First-principles data

| crystal | system | theory | monoclinic angle [degrees] | volume per cation site [Å³] | mean in-plane stress (positive if tensile) [GPa] |
|---|---|---|---|---|---|
| Sc-doped monoclinic ZrO<sub>2</sub> (P21/c) with Sc on 12.5% of cation sites and charge-compensating vacancies on 3.12% of O sites | in-plane cell vectors of the polar phase's (001) plane scaled by -2% biaxial strain, own orientation of lowest energy, one special quasi-random Zr<sub>28</sub>Sc<sub>4</sub>O<sub>62</sub> cell | r2SCAN+rVV10 | 97.9 | 33.90 | -10.1 |